First-principles data

Calculations on beta-magnesium silver antimonide [P4/nmm] (+1.5% isotropic strain within the (100) plane) with SCAN yield a N(E) within ~0.2 eV of EF of 0.122 states/eV per atom, a strain energy of 3.281 meV/atom and an average in-plane stress (σxx + σyy)/2 (tensile > 0) of 1.618 GPa.